With HSEsol, we obtain for the (001) face of CaZnSn in Pnma, #62 (thickness t = 15.9 Å) a theoretical band gap E_g of 0.00 eV.

Calculations on Cs2SnZn2Te4 in P-1, #2 with hybrid DFT (HSE06) yield a theoretical widest DOS gap near the Fermi level E_F of 0.970 eV and a theoretical occupied-unoccupied gap of 0.970 eV.

With DFT (r2SCAN), we obtain for the (001) face of SrH4N2 in I4_1/amd, #141 (thickness t = 5.5 Å) an IP of 4.00 eV.

Calculations on VNi in Cmmm, #65 with DFT (r2SCAN) yield an a-axis lattice constant of 6.376 Å, a b-axis length of 5.967 Å, a lattice constant c of 2.474 Å, a density of 7.735 g/cm^3, an avg. NN distance r_NN of 2.454 Å and an average distance between Ni and its 13 nearest neighbours of 2.626 Å.

Calculations on the (100) face of NpAl4 in Imma, #74 (thickness t = 4.4 Å) with PBEsol+SOC (remark: not the ground state) yield a largest atomic spin magnetic moment of 3.560 Bohr magnetons and a maximum absolute m_orb over all atomic sites of 3.575 Bohr magnetons.

Calculations on In substituting for Zn (next to 8 Ni) in ZrNi3Zn2 in P-3m1 (6.25% In) with DFT (PBEsol) yield a density of states within about 0.4 eV of the Fermi energy of 0.645 states/eV per atom.

Calculations on a neutral Ge vacancy (next to 3 Pd) in La2PdCuGe2 in P-6m2 (24-atom cell) with r²SCAN+SOC (remark: doubtful: the cell's symmetry or starting geometry may have kept it from a lower structure) yield a density of states within about 0.4 eV of the Fermi energy of 0.458 states/eV per atom.

With DFT (r2SCAN), we obtain for the (110) face of Co3CuAl2 in P4mm, #99 (thickness t = 5.9 Å) a work function φ of 4.61 eV.

Calculations on ordered NaAl0.75Ga0.25PH in Cm, #8 with DFT (PBEsol) (remark: doubtful) yield an effective mass of electrons of 0.38 m0.

With DFT (PBEsol), we obtain for Ga6NSb3As2 in Pm, #6 a density of states within about 0.4 eV of the Fermi energy of 0.165 states/eV per atom.

With DFT-LDA, we obtain for Mg8Ag6Sn in R-3 a density of states within about 0.4 eV of the Fermi energy of 0.331 states/eV per atom.

With DFT-LDA, we obtain for sulfur replacing oxygen (site 3 of 3) in tungstic oxide (WO3) in P2_12_12_1, #19 (1 of 24 replaced) (remark: doubtful: it includes the strain energy of another functional's geometry) a substitution energy of 3.75 eV.